First-principles data

Calculations on the Zn_Mg defect in CaMgIn (No. 139) (on 1 of 10 sublattice sites) with HSE06 yield a density of states within about 0.4 eV of the Fermi level of 0.502 states/eV per atom.
Calculations on the MgLu2TiO6(010) surface (No. 14) (d_slab = 8.3 Å) with PBEsol yield a surface energy of 1.40 J/m2.
Calculations on the neutral Va_Sb defect (site 1 of 3) in In6Ga2As5Sb3 (No. 8) (vs. pure elements, 32 atoms/cell) with SOGGA11 (remark: doubtful: it includes the strain energy of another functional's geometry) yield a defect formation energy of 1.31 eV.
With r2SCAN, we obtain for the C_B defect in BaScB2O6 (No. 148) (on 1 of 8 sublattice sites) a lattice constant a of 5.174 Å, a lattice constant c of 16.83 Å, a mean distance from the doped site to its 3 nearest neighbours of 1.281 Å and a change in volume per atom of -0.614 %.
With r2SCAN, we obtain for Sc2CoIn (P4/mmm) a net moment of 0.25 μB/atom.
With HSE06, we obtain for the double perovskite Ca2ScOsO6(010) surface (d_slab = 5.6 Å) (remark: not the ground state) a net moment of 0.30 μB/atom.
Calculations on Ba5Mg (No. 12) with HSE06 yield a density of states within about 0.2 eV of the Fermi level of 1.201 states/eV per atom.
Calculations on the neutral Va_O defect (next to 2 Ti and 1 V) in TiVO4 (No. 26) (periodic cell with 24 atoms) with HSE06 (remark: doubtful) yield a calculated widest gap near the Fermi level of 1.315 eV.